Task: estimate the DFT-HSE06 result for electrons in MgAgAs-type ErAuSn.
Answer: thermoelectric power at 600 K and a carrier density of 1e+18 cm⁻³ -11 uV/K, thermoelectric power at 600 K and a carrier density of 1e+19 cm⁻³ -108 uV/K, thermoelectric power at 600 K and a carrier density of 1e+20 cm⁻³ -197 uV/K and thermoelectric power at 600 K and a carrier density of 1e+21 cm⁻³ -60 uV/K

Q: What does r2SCAN+U give for ZrTiF6 (R-3m) (remark: without LO-TO splitting)?
A: The top zone-centre optical mode is 593 cm^-1.

Q: What does DFT-r2SCAN give for BaGe6N8 (Imm2) (600 K)?
A: The median mean free path Λ of thermal energy carriers is 15 nm, the median heat-carrier speed is 3.0 km s⁻¹ and the median lifetime of heat-carrying phonons is 5.5 ps.

Q: What does DFT-r2SCAN give for Ag2HgGeO4 (Fmm2) (remark: has imaginary modes; without LO-TO splitting)?
A: The top zone-centre optical mode is 733 cm^-1.

Task: estimate the r2SCAN+rVV10 result for La2TeS2 (P-3m1) (600 K).
Answer: phonon frequency below which 50% of the heat is carried 50 cm^-1 and phonon frequency below which 90% of the heat is carried 93 cm^-1

Task: estimate the HSE06 + spin-orbit coupling result for holes in MgPdTeO6 (P-31c).
Answer: maximum S²σ/τ at room temperature 30 ×10¹⁰ W/(m K² s), maximum S²σ/τ at 600 K 41 ×10¹⁰ W/(m K² s) and maximum S²σ/τ at 900 K 42 ×10¹⁰ W/(m K² s)

Task: estimate the DFT-r2SCAN result for Na2UTe2O10 (C2/m).
Answer: E_above_hull 28 meV per atom, E_coh per atom 4.57 eV atom⁻¹, density 5.55 g/cm³ and heat of formation with spin-orbit effects included -1.869 eV atom⁻¹

Q: What does r2SCAN + spin-orbit coupling give for holes in MgAl10O16 (R3m) (remark: The holes are so heavy that they may hop rather than move in bands, which the calculation assumes)?
A: The thermoelectric power at 600 K and a carrier density of 1e+18 cm⁻³ is 784 uV/K, the thermoelectric power at 600 K and a carrier density of 1e+19 cm⁻³ is 585 uV/K, the thermoelectric power at 600 K and a carrier density of 1e+20 cm⁻³ is 386 uV/K and the thermoelectric power at 600 K and a carrier density of 1e+21 cm⁻³ is 185 uV/K.

Task: estimate the DFT-HSE06 result for HoAgTe2 (P-421m).
Answer: thermoelectric power of the undoped crystal at 900 K with density-of-states scattering 499 uV/K

Q: What does DFT-r2SCAN give for Ba2LuSbO6 (Fm-3m)?
A: The minimum antimony–oxygen bond distance d_min is 1.99 Å, the minimum lutetium–oxygen bond distance d_min is 2.19 Å and the minimum barium–oxygen bond distance d_min is 2.96 Å.

Task: estimate the r2SCAN and r2SCAN+rVV10 result for Lu2CCl2 (R-3m).
Answer: static dielectric constant 21.0

Q: What does DFT-r2SCAN give for ilmenite-type ZnGeO3 (R-3)?
A: The highest LO frequency of the IR-active modes is 709 cm^-1.